DFT results

compound & symmetry & system & functional & remark & result \\
\hline
an isolated pair of neutral He and Ti atoms & - & lowest electronic state found, relative to the separate atoms & scalar-relativistic MP2 & not checked against measurements & two-body interaction energy at 0.6 Å separation 76.57 eV; two-body interaction energy at 0.7 Å separation 48.57 eV; two-body interaction energy at 0.8 Å separation 31.96 eV; two-body interaction energy at 0.9 Å separation 21.18 eV; two-body interaction energy at 1 Å separation 13.96 eV; two-body interaction energy at 1.1 Å separation 9.142 eV \\
Hf$_{0.75}$Zr$_{0.25}$O$_{2}$ in the orthorhombic Pbcn structure & - & fully relaxed, single Hf$_{24}$Zr$_{8}$O$_{64}$ SQS & DFT (r2SCAN) & - & shortest pseudocubic lattice parameter 4.925 Å; median of the three pseudocubic lattice parameters 5.226 Å; maximum pseudocubic lattice parameter 5.738 Å \\
4H-silicon carbide & - & C$_\text{i}$-Mg$_\text{Si}$, 4H polytype, charge -2, Cs symmetry, local vibrational mode: the 3rd highest of 3, in a phonon gap & RPBE at r2SCAN's lattice & its lab check passed, but had no case like this & harm. freq. 654 cm⁻¹ \\
the reaction MoCp(CO)2(NO)* + O* → MoCp(CO)(NO)* + CO2* on Mo(321) & - & - & RPBE//rev-vdW-DF2 & only an estimate, as no saddle converged; further bonds break past the saddle & activation energy relative to the separately adsorbed reactants 2.47 eV \\
InAl$_{7}$N$_{8}$ & Cm, monoclinic & W$_\text{In}$ center, alloy with ordered site occupancies & r2SCAN with HSE06 band edges & spin-orbit coupling matters here, and is left out; less sure for a partly filled d or f shell; a charge may not be stable; the host's gap may be too narrow & (-1/0) defect level above the top of the valence band 4.47 eV; (-1/0) defect level below the bottom of the conduction band 0.06 eV \\
amorphous InGaZnO4 & - & O atom (bonded to 2 In and 1 Ga; 2.97 Å from the defect) at an O vacancy holding two H (charge +2; as one H on metal and a hydroxyl; the missing O was bonded to 2 In and 1 Ga; nearest metals Ga at 1.8 Å, In at 2.1 Å, In at 3.0 Å, Ga at 3.7 Å and Ga at 3.7 Å) & DFT (r2SCAN) & not checked against measurements; a learned potential made the glass; without the cell's charged background, about 0.2 eV higher per unit of positive charge; with the core hole its sign may differ & O 1s binding energy shift without final-state effects, relative to the O average in the defect-free film 0.18 eV; O 1s binding energy shift without final-state effects, relative to the same atom in the absence of the defect 0.07 eV \\
amorphous SiO$_{2}$ surface at a coverage of 4.1 OH per nm² & - & C atom (in C8H11O2Si; bonded to 2 C and Si) of the adsorbed product of the step O-H* + SiPh(OMe)3 → O-SiPh(OMe)2* + MeOH, surface coverage 0.69 nm⁻² & r2SCAN ΔSCF on r2SCAN+rVV10 geometries & not checked against measurements; one small patch, and a learned potential made the glass; the surface is metastable, as it has a lower form; the product may have lower forms & core-level C 1s binding-energy shift (relative to C bonded to 2 C and Si in gaseous SiPh(OMe)3) -0.04 eV; initial-state part of the C 1s shift (relative to C bonded to 2 C and Si in gaseous SiPh(OMe)3) 0.59 eV; final-state (screening) part of the C 1s shift (relative to C bonded to 2 C and Si in gaseous SiPh(OMe)3) -0.63 eV \\
water-solvated SiH$_{2}$(GeH$_{3}$)-H & - & before the bond indicated by the dash is attacked & B3LYP-D4/C-PCM & - & r(Si–H_leaving) 1.486 Å \\